NbV [Cmmm, no. 65], +0.75% shear strain between [100] and [001]; GGA-PBEsol; DOS near E$_F$ (about ±0.2 eV): 1.504 states/eV per atom; mean carrier speed at the Fermi energy: 4.196 10⁵ m/s; strain energy: -0.045 meV/atom; τ$_{shear}$: -0.045 GPa
Ta [Im-3m]; LAK; DOS near E$_F$ (about ±0.2 eV): 1.251 states/eV per atom; mean carrier speed at the Fermi energy: 5.823 10⁵ m/s; G$_H$: 62.97 GPa; E$_{Hill}$: 170.4 GPa; C$_{11}$: 247.8 GPa; C$_{12}$: 166.9 GPa [measured: shear modulus = 68.9 GPa, Young's modulus = 185 GPa (bcc), C11 = 267 GPa (bcc), C12 = 161 GPa (bcc, single crystal, 298 K)]
NbVC [P3m1, no. 156], +4.5% biaxial strain in the (11-20) plane; GGA-PBEsol; DOS near E$_F$ (about ±0.2 eV): 0.547 states/eV per atom; strain energy: 64.80 meV/atom; average in-plane stress (tensile positive): 17.78 GPa
TaNbVN$_3$ [P3m1, no. 156]; revPBE; DOS near E$_F$ (about ±0.2 eV): 0.120 states/eV per atom
TiV [I4$_1$/amd, no. 141]; GGA-PBE; DOS near E$_F$ (about ±0.2 eV): 1.952 states/eV per atom
WMo [Cmmm], +4.5% shear strain between [100] and [001]; RPBE; DOS near E$_F$ (about ±0.2 eV): 0.549 states/eV per atom; strain energy: 12.12 meV/atom; τ$_{shear}$: 5.451 GPa
LaNiHgSi [Cmmm, no. 65]; revPBE; DOS near E$_F$ (about ±0.2 eV): 0.680 states/eV per atom
Nb2CrB2 [P4/mbm]; DFT-LDA; DOS near E$_F$ (about ±0.2 eV): 0.363 states/eV per atom